First-principles data

With HSE06 on r²SCAN geometries, we obtain for an O atom (bonded to 1 In, 1 Ga and 2 Zn; to 1 In, 1 Ga and 1 Zn without the defect; 3.96 Å from the defect) at interstitial H (charge -1; as H on metal; nearest metals Zn at 1.7 Å, Zn at 1.9 Å, In at 2.2 Å, Ga at 2.7 Å and Ga at 3.1 Å) in a-InGaZnO4 cooled at a rate of 3 × 10¹² K/s (remark: such values missed their lab check; a learned potential made the glass; usually not the lowest form at this charge; includes a lasting rearrangement of the glass) a ¹⁷O C_Q of -2.79 MHz.